Within RPBE on rescaled rev-vdW-DF2 geometries, Mn substituting for one Cu atom at a depth of 1.2 Å in Cu(110) (remark: the same calculation in rev-vdW-DF2 missed its lab check on pure metals) is found to have an energy of substituting a free manganese atom for copper, with the removed atom going to solid copper of -2.95 eV and a segregation energy relative to the equivalent site 3.7 Å below the surface (negative if this site is favored) of -0.04 eV.
Within r2SCAN+rVV10 on rescaled rev-vdW-DF2 geometries, F in place of one Rh atom 3.7 Å below the Rh(100) surface (remark: the same calculation in rev-vdW-DF2 missed its lab check on pure metals) is found to have a F-for-Rh substitutional energy with μ(F) = E(HF, gas) − ½E(H$_2$, gas) and μ(Rh) = E(solid Rh) per atom of 3.58 eV.
S in place of one Pt atom 1.0 Å below the Si-terminated PtSi(011) surface (axes b < a < c, S relaxes off the site) was studied in r2SCAN+rVV10 on rescaled rev-vdW-DF2 geometries (remark: the same calculation in rev-vdW-DF2 missed its lab check on pure metals), where its substitution energy of S for Pt (S referenced to gas-phase H$_2$S minus H$_2$, Pt to solid Pt) equals 0.38 eV and its segregation energy relative to the equivalent site 4.0 Å below the surface (negative if this site is favored) equals -2.87 eV.
Within BEEF-vdW on rescaled rev-vdW-DF2 geometries, Pt_Si in Mo$_3$Si(110) (Si termination, depth 3.2 Å) (remark: the same calculation in rev-vdW-DF2 missed its lab check on pure metals) is found to have a Pt_Si defect formation energy with chemical potentials from solid Pt and solid Si of 0.89 eV.
substitutional I at the Co site 0.1 Å below the Co/Si-terminated CoSi(100) surface (I displaced from the lattice site after relaxation) was studied in BEEF-vdW on rescaled rev-vdW-DF2 geometries (remark: the same calculation in rev-vdW-DF2 missed its lab check on pure metals; the clean slab may be magnetic; metastable, as the impurity lies lower away from the site), where its E$_{sub}$ (I from HI(g) − ½ H$_2$(g), Co to FM bulk Co) equals -0.13 eV.
Within BEEF-vdW on rescaled rev-vdW-DF2 geometries, substitutional F at the Al site 4.3 Å below the Al/Rh-terminated RhAl(110) surface (remark: the same calculation in rev-vdW-DF2 missed its lab check on pure metals) is found to have a F-for-Al substitutional energy with μ(F) = E(HF, gas) − ½E(H$_2$, gas) and μ(Al) = E(solid Al) per atom of 4.80 eV.
Br in place of one Si atom in the top plane of the Ni/Si-terminated NiSi(010) surface (axes b < a < c, Br relaxes off the site) was studied in BEEF-vdW on rescaled rev-vdW-DF2 geometries (remark: the same calculation in rev-vdW-DF2 missed its lab check on pure metals), where its Br-for-Si substitutional energy with μ(Br) = E(HBr, gas) − ½E(H$_2$, gas) and μ(Si) = E(solid Si) per atom equals -0.89 eV and its segregation energy relative to the equivalent site 5.0 Å below the surface (negative if this site is favored) equals -4.28 eV.
substitutional Ta at a top-layer Si site of the Si-terminated NiSi$_2$(111) surface (Ta displaced from the lattice site after relaxation) was studied in rev-vdW-DF2 (remark: this method missed its lab check on pure metals), where its Ta_Si defect formation energy with chemical potentials from solid Ta and solid Si equals 0.82 eV and its segregation energy relative to the equivalent site 4.6 Å below the surface (negative if this site is favored) equals 0.04 eV.